Calculated properties

With HSE06 hybrid DFT, we obtain for tetragonal RuNbTi (space group I4mm) a calculated band gap of 0.0 eV. With DD-RSH-CAM+SOC, we obtain for monoclinic Ge$_4$S$_7$O (space group Cm) a calculated band gap of 1.5 eV. With HSE06 hybrid DFT, we obtain for hexagonal Zn$_6$CuPd$_2$ (space group P$\bar{6}$2m) a calculated band gap of 0.0 eV. With HSE06 hybrid DFT, we obtain for In5Sb3As2 (space group C2) a calculated band gap of 0.3 eV. Experiment gives InAs0.4Sb0.6 (alloy, F-43m) an optical gap of 0.1 eV (298 K, approximate composition of gap minimum; may be raised by Moss-Burstein shift, optical absorption). With M06-SX, we obtain for tetragonal Zn$_4$As$_2$IBr (space group I$\bar{4}$) a calculated band gap of 2.3 eV. Calculations on CoNiHg2 (space group P4/mmm) with DFT-LDA (remark: not the ground state; doubtful: it relaxed to a cell whose proportions differ from the given one's by over 8%) yield a calculated band gap of 0.0 eV. Calculations on trigonal AlGa$_2$In$_3$Sb$_6$ (space group P3m1) with HSE12s yield a calculated band gap of 0.2 eV. With MS-B86bl, we obtain for cubic ZnCo$_4$Sc (space group F$\bar{4}$3m) a calculated band gap of 0.0 eV.